Computed values

[DFT (r2SCAN)] amorphous In-Ga oxide (In:Ga = 1:2), O atom (bonded to 3 Ga at 1.83 to 1.99 Å), defect-free, quenched sample 8 (remark: such values missed their lab check; a learned potential made the glass): ¹⁷O quadrupole coupling C_Q (eQV_zz/h) = 4.77 MHz, electric field gradient asymmetry parameter = 0.45
[DFT (r2SCAN)] Ga-Zn-O in the amorphous phase (Ga:Zn at. ratio 2:1), O atom (bonded to 3 Ga at 1.82 to 1.91 Å), defect-free, quenched sample 7 (remark: such values missed their lab check; a learned potential made the glass): ¹⁷O quadrupole coupling C_Q (eQV_zz/h) = 6.06 MHz, electric field gradient asymmetry parameter = 0.38
[DFT (r2SCAN)] amorphous In-Ga-Zn oxide (In:Ga:Zn = 1:4:1), O atom (bonded to 1 In, 1 Ga and 1 Zn at 1.82 to 2.12 Å), defect-free, quenched sample 5 (remark: such values missed their lab check; a learned potential made the glass): ¹⁷O quadrupole coupling C_Q (eQV_zz/h) = 5.32 MHz, electric field gradient asymmetry parameter = 0.35
[DFT (r2SCAN)] In-Ga-O in the amorphous phase (In:Ga at. ratio 2:1), O atom (bonded to 3 In and 1 Ga at 1.84 to 2.34 Å), defect-free, quenched sample 6 (remark: such values missed their lab check; a learned potential made the glass): ¹⁷O quadrupole coupling C_Q (eQV_zz/h) = -2.90 MHz, electric field gradient asymmetry parameter = 0.77
[DFT (r2SCAN)] amorphous Ga-Zn oxide (Ga:Zn = 1:1), O atom (bonded to 2 Ga and 2 Zn; 2.85 Å from the defect) at interstitial H (charge -1; as a hydroxyl; nearest metals Zn at 2.3 Å, Zn at 2.5 Å, Zn at 2.6 Å, Zn at 2.6 Å and Ga at 2.8 Å) (remark: such values missed their lab check; a learned potential made the glass; metals trap two of the electrons): ¹⁷O quadrupole coupling C_Q (eQV_zz/h) = 3.27 MHz, electric field gradient asymmetry parameter = 0.61
[HSE06 on r2SCAN geometries] amorphous In-Ga-Zn oxide (In:Ga:Zn = 3:2:1), O atom (bonded to 2 Ga and 1 Zn at 1.82 to 1.96 Å), defect-free, quenched sample 6 (remark: such values missed their lab check; a learned potential made the glass): ¹⁷O quadrupole coupling C_Q (eQV_zz/h) = 5.14 MHz
[DFT (r2SCAN)] amorphous In-Ga-Zn oxide (In:Ga:Zn = 3:1:2), O atom (bonded to 1 In, 1 Ga and 2 Zn; 3.29 Å from the defect) at an O vacancy with one H 4.0 Å away (charge -1; as H on metal; the missing O was bonded to 2 In and 2 Zn; the metals nearest to the vacant site are In at 1.3 Å, In at 1.7 Å, In at 2.8 Å, Zn at 3.8 Å and Ga at 3.8 Å) (remark: such values missed their lab check; a learned potential made the glass; metals trap two of the electrons, and in HSE06 such forms are almost never as stable as charge +1): ¹⁷O quadrupole coupling C_Q (eQV_zz/h) = 2.76 MHz, electric field gradient asymmetry parameter = 0.76
[DFT (r2SCAN)] In-Ga-O in the amorphous phase (In:Ga at. ratio 1:1), O atom (bonded to 2 In and 2 Ga at 1.91 to 2.32 Å), defect-free, quenched sample 8 (remark: such values missed their lab check; a learned potential made the glass): ¹⁷O quadrupole coupling C_Q (eQV_zz/h) = 3.17 MHz, electric field gradient asymmetry parameter = 0.85
[DFT (r2SCAN)] non-crystalline In–Ga–Zn oxide with [In]:[Ga]:[Zn] = 2:3:1, O atom (bonded to 3 Ga at 1.86 to 1.90 Å), defect-free, quenched sample 8 (remark: such values missed their lab check; a learned potential made the glass): ¹⁷O quadrupole coupling C_Q (eQV_zz/h) = 5.96 MHz, electric field gradient asymmetry parameter = 0.43
[LAK on r2SCAN geometries] non-crystalline In–Ga–Zn oxide with [In]:[Ga]:[Zn] = 1:3:6, O atom (bonded to 2 Ga and 1 Zn; 1.64 Å from the defect) at interstitial H (charge +1; as a hydroxyl; nearest metals Zn at 2.3 Å, Zn at 2.4 Å, Ga at 2.5 Å, Zn at 2.6 Å and Ga at 2.7 Å) (remark: such values missed their lab check; a learned potential made the glass): ¹⁷O quadrupole coupling C_Q (eQV_zz/h) = 4.16 MHz
[DFT (r2SCAN)] non-crystalline In–Ga–Zn oxide with [In]:[Ga]:[Zn] = 1:1:2, O atom (bonded to 1 Ga and 2 Zn; 3.35 Å from the defect) at interstitial H (charge -1; as a hydroxyl; nearest metals Ga at 2.3 Å, Ga at 2.4 Å, In at 2.8 Å, In at 2.8 Å and Zn at 2.9 Å) (remark: such values missed their lab check; a learned potential made the glass; it may ionize in a larger cell; metals trap two of the electrons, and in HSE06 such forms are almost never as stable as charge +1; includes a lasting rearrangement of the glass): ¹⁷O quadrupole coupling C_Q (eQV_zz/h) = 4.42 MHz, electric field gradient asymmetry parameter = 0.66
[DFT (r2SCAN)] In-Zn-O in the amorphous phase (In:Zn at. ratio 1:1), O atom (bonded to 3 In and 1 Zn; 2.70 Å from the defect) at an O vacancy holding two H (charge 0; as two H on metals; the missing O was bonded to 3 In and 1 Zn; nearest metals Zn at 1.9 Å, In at 2.1 Å, In at 2.2 Å, In at 2.8 Å and In at 3.0 Å) (remark: such values missed their lab check; a learned potential made the glass): ¹⁷O quadrupole coupling C_Q (eQV_zz/h) = -2.33 MHz, electric field gradient asymmetry parameter = 0.11